First-principles data

compound & symmetry & theory & result \\
\hline
rhombohedral Na$_3$In$_3$RhO$_8$ & R-3m, #166 & DFT (r2SCAN) & electrons per atom (filled shells, In 5s) 0.6; band centre from the valence band top (filled shells, In 5s) -5.20 eV; electrons per atom (filled shells, In 5p) 0.7; band centre from the valence band top (filled shells, In 5p) -3.73 eV; electrons per atom (filled shells, Rh 4d) 6.9; band centre from the valence band top (filled shells, Rh 4d) -2.94 eV \\
monoclinic Ce$_2$MnO$_2$Te$_2$ & C2/m, #12 & DFT (r2SCAN) & electrons per atom (filled shells, O 2p) 4.8; band centre from the valence band top (filled shells, O 2p) -4.93 eV; electrons per atom (filled shells, Te 5s) 1.7; band centre from the valence band top (filled shells, Te 5s) -11.32 eV; electrons per atom (filled shells, Te 5p) 4.7; band centre from the valence band top (filled shells, Te 5p) -2.81 eV \\
orthorhombic HfPt$_2$Zn & Pmmn, #59 & DFT (r2SCAN) & electrons per atom (filled shells, Hf 5d) 3.2; band centre from the Fermi level (filled shells, Hf 5d) -3.49 eV; electrons per atom (filled shells, Pt 5d) 9.0; band centre from the Fermi level (filled shells, Pt 5d) -3.98 eV; electrons per atom (filled shells, Zn 3d) 9.9; band centre from the Fermi level (filled shells, Zn 3d) -7.79 eV \\
Sc3Bi2Te & Fddd & r2SCAN+rVV10 & electrons per atom (filled shells, Sc 3d) 1.8; band centre from the Fermi level (filled shells, Sc 3d) -2.67 eV; electrons per atom (filled shells, Bi 6s) 1.7; band centre from the Fermi level (filled shells, Bi 6s) -11.54 eV; electrons per atom (filled shells, Bi 6p) 4.0; band centre from the Fermi level (filled shells, Bi 6p) -2.99 eV \\
PrCrO3 & Pnma & r2SCAN+U & electrons per atom (filled shells, Pr 5d) 1.2; band centre from the valence band top (filled shells, Pr 5d) -3.63 eV; electrons per atom (filled shells, Cr 3d) 4.1; band centre from the valence band top (filled shells, Cr 3d) -2.32 eV; electrons per atom (filled shells, O 2p) 5.0; band centre from the valence band top (filled shells, O 2p) -3.21 eV \\
monoclinic Ge$_4$Te$_3$S & P2/c, #13 & r2SCAN+rVV10 & electrons per atom (filled shells, Ge 4s) 1.9; band centre from the valence band top (filled shells, Ge 4s) -7.57 eV; electrons per atom (filled shells, Ge 4p) 2.1; electrons per atom (filled shells, Te 5s) 1.8; band centre from the valence band top (filled shells, Te 5s) -11.64 eV; electrons per atom (filled shells, Te 5p) 4.1 \\
monoclinic AgVP$_2$S$_6$ & P2/c, #13 & r2SCAN+rVV10 & electrons per atom (filled shells, Ag 4d) 9.9; band centre from the valence band top (filled shells, Ag 4d) -2.76 eV; electrons per atom (filled shells, V 3d) 3.6; band centre from the valence band top (filled shells, V 3d) -1.89 eV; electrons per atom (filled shells, P 3p) 2.9; electrons per atom (filled shells, S 3p) 4.5 \\
Ni2Pd & Fd-3m & DFT (r2SCAN) & electrons per atom (filled shells, Ni 3d) 8.8; band centre from the Fermi level (filled shells, Ni 3d) -2.01 eV; electrons per atom (filled shells, Pd 4d) 9.3; band centre from the Fermi level (filled shells, Pd 4d) -2.82 eV \\